First-principles data

[PBE] AlB2 [P6/mmm]: formation energy from the elements = -0.04 eV atom⁻¹; vs experiment: formation enthalpy = -67 kJ/mol, or -0.231 eV/atom (hexagonal)
[PET-OMat-S (machine-learned potential)] ordered Sn₀.₆₂₅Si₀.₃₇₅ [R3m, #160]: formation energy from the elements = 0.15 eV atom⁻¹
[PET-OMat-S (machine-learned potential)] ordered Ga₀.₇₅Al₀.₂₅ [P6̄m2, #187]: formation energy from the elements = 0.05 eV atom⁻¹
[LDA] AlAu₅ [R32, #155] (remark: doubtful: it includes the strain energy of another functional's geometry): formation energy from the elements = -0.17 eV atom⁻¹